Calculated properties

* YTaN2O (space group Pmc21): MACE-MPA-0 (machine-learned potential) shear modulus (Hill average) 50.18 GPa, Young's modulus (Hill average) 132.2 GPa, highest zone-centre vibration of the computed cell 737.2 cm⁻¹, Poisson's ratio (Hill average) 0.317, longitudinal speed of sound in a polycrystal 4.867 km/s, transverse speed of sound in a polycrystal 2.519 km/s
* Mg2Cd3S2Se3(010) (space group #8), 8.4 Å film: MS-B86bl electron affinity 3.57 eV
* Ni6Zn2N, (111) film, about 12 Å thick (on the ordered crystal's own axes): HSE06 work function 5.26 eV
* Sr3CaPd4Cu2Ge6 (space group #8): rev-vdW-DF2 (remark: doubtful: it includes the strain energy of another functional's geometry) energy of mixing from Ca2Pd2CuGe3 and Sr2Pd2CuGe3 in the Amm2 structure 1.025 meV/atom
* SrMgCu10 (space group #47), neutral Cu-site vacancy (V_Cu) (site 2 of 5), 24-atom cell: PBEsol density of states within about 0.4 eV of the Fermi level 0.344 states/eV per atom
* Ba2AuO4(001) (space group #139), 12.9 Å film: HSE06 computed band gap 0.00 eV
* ordered W1.5Mo0.5Cr(101) (space group #123), 11.6 Å film: LDA (remark: doubtful: it includes the strain energy of another functional's geometry) surface energy 3.82 J/m²
* ZrGeO4 (zirconium orthogermanate) (space group #88): WC computed widest gap near the Fermi level 3.837 eV, computed gap between filled and empty levels 3.837 eV
* BaPd2Au (space group #166): r2SCAN lattice constant a 4.668 Å, lattice constant c 15.71 Å, density 9.194 g/cm³, mean distance to the nearest neighbour 2.781 Å, shortest distance between two atoms 2.718 Å
* Ba2PdSn3 (space group Fmmm), neutral Ba vacancy (next to 4 Pd and 8 Sn), 24-atom cell: MS-B86bl density of states within about 0.4 eV of the Fermi level 0.560 states/eV per atom
* Sr2Ag3Zn4Sn (space group #21), Ga incorporated on the Zn sublattice (Ga_Zn) (site 1 of 3), 1 in 12: HSE06 (remark: doubtful: it includes the strain energy of another functional's geometry) substitution energy -0.24 eV
* Ti2TaMn (space group P4/mmm): PBEsol bulk modulus 173 GPa